compound & symmetry & system & functional & remark & result \\
\hline
tetragonal Sr$_{2}$Pt$_{4}$Ga$_{3}$Sn & #115 & neutral Sn self-interstitial, 30-atom cell & HSE06 & doubtful: a label or description may not fit the structure that was computed & density of states within about 0.4 eV of the Fermi level 0.352 states/eV per atom \\
orthorhombic VPd$_{4}$Ni$_{3}$Ge$_{4}$ & #38 & neutral Pd vacancy (next to 5 Ge, 3 Ni, 4 Pd and 1 V), 36-atom cell & r2SCAN & - & density of states within about 0.4 eV of the Fermi level 0.466 states/eV per atom; spin polarisation near the Fermi level -4.59 %; net spin moment of the cell 8.999 μB; largest spin moment on one atom 1.898 μB \\
rhombohedral Ru$_{6}$NiAl$_{7}$ & #148 & substitutional Hg impurity at the Al site (next to 2 Ni and 6 Ru), 1 in 14 & TM & - & density of states within about 0.4 eV of the Fermi level 0.677 states/eV per atom \\
tetragonal ScAlGe & #129 & substitutional Hf impurity at the Sc site, 1 in 8 & HSE06 & - & density of states within about 0.4 eV of the Fermi level 0.369 states/eV per atom \\
Mn2Ru5RhGa4 & Cm & - & PBEsol & not the ground state & density of states within about 0.4 eV of the Fermi level 0.608 states/eV per atom; spin polarisation near the Fermi level 23.28 %; largest spin moment on one atom 2.766 μB; energy of mixing from MnRh3Ga2 and MnRu3Ga2 in the Cmmm structure -6.874 meV/atom \\
orthorhombic ordered Sn$_{0.125}$Ge$_{0.875}$ & #44 & neutral Ge on the Sn site, 32-atom cell & LDA & - & density of states within about 0.4 eV of the Fermi level 0.071 states/eV per atom \\
orthorhombic Y$_{2}$Pt$_{3}$NiGe$_{4}$ & #21 & substitutional Al impurity at the Ge site (site 2 of 3), 1 in 12 & r2SCAN & - & density of states within about 0.4 eV of the Fermi level 0.497 states/eV per atom \\
rhombohedral CrSb$_{3}$S$_{8}$ & #166 & - & rVV10 & - & density of states within about 0.4 eV of the Fermi level 0.319 states/eV per atom; spin polarisation near the Fermi level -9.98 %; shear modulus (Hill average) 21.27 GPa; Young's modulus (Hill average) 53.53 GPa; elastic constant C11 117.6 GPa; elastic constant C12 32.52 GPa \\
CrTi3C2N2 & P4mm & neutral Cr vacancy, 32-atom cell & r²SCAN+rVV10 & - & density of states within about 0.4 eV of the Fermi level 0.186 states/eV per atom; spin polarisation near the Fermi level -17.82 %; net spin moment of the cell 2.573 μB; largest spin moment on one atom 2.246 μB \\
TaW3N4 & Pmm2 & - & r²SCAN+D3(BJ)-ATM+SOC & - & density of states within about 0.4 eV of the Fermi level 0.442 states/eV per atom \\
monoclinic PtCuZn$_{3}$ & #15 & - & vdW-DF2 & - & density of states within about 0.4 eV of the Fermi level 0.290 states/eV per atom \\
monoclinic Sc$_{8}$C$_{5}$ & #12 & neutral C vacancy (site 1 of 3), 26-atom cell & PBEsol & - & density of states within about 0.4 eV of the Fermi level 0.766 states/eV per atom \\
RuLaK2O6 & #225 & neutral K monovacancy, calculated in a cell of 30 atoms & optB86b-vdW & - & density of states within about 0.4 eV of the Fermi level 0.467 states/eV per atom \\
tetragonal NbMn$_{4}$P$_{2}$(001) slab & #136 & 5.4 Å film & PBEsol & - & density of states within about 0.4 eV of the Fermi level 1.235 states/eV per atom \\
tetragonal Y$_{2}$ScGa$_{9}$ & #123 & neutral Y self-interstitial, 24-atom cell & r2SCAN & - & density of states within about 0.4 eV of the Fermi level 0.382 states/eV per atom \\
orthorhombic Hf$_{3}$Pd$_{4}$Si$_{4}$ & #71 & - & r2SCAN & - & density of states within about 0.4 eV of the Fermi level 0.301 states/eV per atom \\
rhombohedral TiTaCo$_{3}$Cu & #160 & substitutional Hf impurity at the Ti site, 1 in 4 & optB88-vdW & - & density of states within about 0.4 eV of the Fermi level 1.308 states/eV per atom \\
triclinic Ca$_{3}$Pt$_{4}$Zn$_{7}$ & #2 & substitutional Cd impurity at the Ca site (18-fold site), 1 in 6 & r2SCAN & - & density of states within about 0.4 eV of the Fermi level 0.362 states/eV per atom \\
tetragonal AgCu$_{2}$Al$_{4}$ & #107 & substitutional Mn impurity at the Cu site (next to 8 Al and 4 Cu), 1 in 10 & LDA & - & density of states within about 0.4 eV of the Fermi level 0.402 states/eV per atom; spin polarisation near the Fermi level -8.07 % \\
In2SbTe & P4/mmm & neutral In vacancy (next to 4 Sb and 2 Te), 32-atom cell & PBEsol & - & density of states within about 0.4 eV of the Fermi level 0.399 states/eV per atom \\
trigonal La$_{3}$SeS$_{2}$ & #164 & - & PBEsol & - & density of states within about 0.4 eV of the Fermi level 0.554 states/eV per atom \\
HfZr2Ti3N6 & P2/m & neutral Ti vacancy (site 1 of 2), 24-atom cell & PBEsol & - & density of states within about 0.4 eV of the Fermi level 0.336 states/eV per atom \\
rhombohedral Mg$_{3}$Zn$_{8}$Al & #160 & - & r2SCAN & - & density of states within about 0.4 eV of the Fermi level 0.277 states/eV per atom \\
U2Ir2Sn & P4/mbm & In substituting for Sn, 25% In & mBEEF & - & density of states within about 0.4 eV of the Fermi level 1.927 states/eV per atom; spin polarisation near the Fermi level 61.35 %; largest spin moment on one atom 1.514 μB \\